Computed values

compound & symmetry & functional & electron density of states mass [m_e] & effective density of conduction states at 300 K [per cm³] & distance to the next conduction band [eV] & hole mass [m_e] & hole density of states mass [m_e] & effective density of valence states at 300 K [per cm³] \\
\hline
Ba$_2$Mg$_2$As$_3$ & C2/m, no. 12 & r2SCAN+rVV10 & 1.7 & 5.4e+19 & 0.27 & 0.74 & 1.3 & 3.6e+19 \\